Calculated properties

r2SCAN+U gives inverse trirutile Cr2WO6 (P42/mnm) a net magnetization of 0.00 μB per atom.

DFT-r2SCAN predicts that Sc4Se3S2 (C2/m) has a net magnetization of 0.00 μB per atom.

r2SCAN+rVV10 gives K4ZnBi2 (R-3m) a net magnetization of 0.00 μB per atom.

r2SCAN+rVV10 predicts that CaAg₆Ge₂ (P4/mmm) has a net magnetization of 0.00 μB per atom.

DFT-r2SCAN predicts that ScTi3As2 (I4mm) has a net magnetization of 0.00 μB per atom.

DFT-r2SCAN predicts that Y3P2Se (C2/m) has a net magnetization of 0.00 μB per atom.

DFT-r2SCAN gives In₇Bi (Fm-3m) a net magnetization of 0.00 μB per atom.

r2SCAN0 predicts that SrGa₄O₇ (C2/c) has a net magnetization of 0.00 μB per atom.